DFT results

Q: What does r2SCAN+rVV10 give for the (001) face of SiGe (space group C2/c, No. 15) (4.8 Å film, hydrogen-capped) (remark: doubtful: it includes the strain energy of another functional's geometry)?
A: The γ (relative to bulk and molecular H2) is 0.261 J/m^2.

Task: estimate the PET-OMAD-S (machine-learned potential) result for the (0001) face of 4H-Ge (space group P63/mmc, No. 194) (6.6 Å film, hydrogen-capped).
Answer: γ (relative to bulk and molecular H2) 0.268 J/m^2

Q: What does DFT (PBEsol) give for the (110) surface of diamond cubic Si (space group Fd-3m) (5.8 Å film, hydrogen-capped)?
A: The γ (relative to bulk and molecular H2) is 0.178 J/m^2.

Task: estimate the rSCAN result for the (110) face of cubic diamond (C) (8.8 Å film, hydrogen-capped) (remark: doubtful: it includes the strain energy of another functional's geometry).
Answer: γ (relative to bulk and molecular H2) -0.902 J/m^2

Task: estimate the PBEsol+D3(BJ) result for the (10-10) face of 2H-SiC (space group P63mc, No. 186) (8.0 Å film, hydrogen-capped) (remark: doubtful: it includes the strain energy of another functional's geometry).
Answer: γ (relative to bulk and molecular H2) 0.327 J/m^2